- MgPbO$_2$ (P4/nmm): DFT (PBEsol) harmonic average of the effective mass of holes over crystal directions 1.035 mₑ
- Ge$_2$SeTe, 2D sheet, -1% in-plane uniaxial strain perpendicular to the shortest lattice vector: GLLB-SC harmonic average of the effective mass of holes over crystal directions 0.163 mₑ
- ScAlN$_2$ (P3m1): DFT (PBE) harmonic average of the effective mass of holes over crystal directions 4.956 mₑ
- GaB$_3$N$_3$P (P3m1): PBE+D3(BJ) (remark: doubtful: the gap is so narrow that the bands may be inverted) harmonic average of the effective mass of holes over crystal directions 0.484 mₑ